DFT results

compound, symmetry, case, method, remark, result, experiment
MnNiP, Pnma, "(010) face, 6.9 Å thick film", PET-OMat-S (machine-learned potential), -, γ_surf 1.70 J/m2, -
ZnCd2Se2Te, P3m1, "point defect Zn_Te^×, supercell size: 24 atoms, reference: pure elements", DFT (PBE), doubtful, E_form 3.01 eV, -
AuCu3-type ScIn3, -, "(111) face, 10.3 Å thick film", DFT-LDA, doubtful, DOS within ~0.2 eV of EF 0.559 states/eV per atom, -
YSc2N3, C2/m, "point defect S_N (site 1 of 2), sublattice concentration 1/15", MS2, -, calculated largest spacing between adjacent energy levels near the Fermi level 0.400 eV; calculated electronic gap between occupied and empty levels 0.000 eV, -
δ′-Ti2N, I41/amd, "(001) surface, 6.6 Å film", SevenNet-0 (machine-learned potential), -, γ_surf 1.89 J/m2, -
MoFe3, P63/mmc, "neutral Mo vacancy, 24-atom cell", DFT (PBEsol), -, DOS within ~0.4 eV of EF 1.378 states/eV per atom; near-EF spin polarization -11.45 %; total spin magnetic moment of the cell 11.14 μ_B; highest spin moment of any atom 1.215 μ_B, -
In5AlN6, P3m1, "point defect C_N (site 1 of 6), sublattice concentration 1/18", r2SCAN meta-GGA, -, calculated largest spacing between adjacent energy levels near the Fermi level 0.301 eV; calculated electronic gap between occupied and empty levels 0.000 eV, -
beta-GaSe, P63/mmc, "sheet, 1 layer", PBE+D3(BJ), -, ionization energy 5.83 eV, GaSe (phase not stated): ionisation energy 5.4 eV
Nb2MoReS8, Pmm2, -, r²SCAN+rVV10, doubtful, DOS within ~0.4 eV of EF 0.228 states/eV per atom, -
VNbO4, P-42_1m, "point defect Vac_Nb^×, 24-atom supercell", DFT (PBEsol), -, DOS within ~0.4 eV of EF 0.245 states/eV per atom; near-EF spin polarization 70.13 %; total spin magnetic moment of the cell 2.996 μ_B; highest spin moment of any atom 1.116 μ_B, -
LuAl3, P6_3/mmc, "(0001) face, 4.6 Å thick film", DFT-LDA, doubtful: it includes the strain energy of another functional's geometry, γ_surf 1.35 J/m2, -
ordered BiSb3Se0.5S0.5Te5, Pm, -, r²SCAN+D3(BJ), doubtful: it includes the strain energy of another functional's geometry, ΔE_mix vs. Cm BiSb3SeTe5 and Cm BiSb3STe5 1.286 meV/atom, -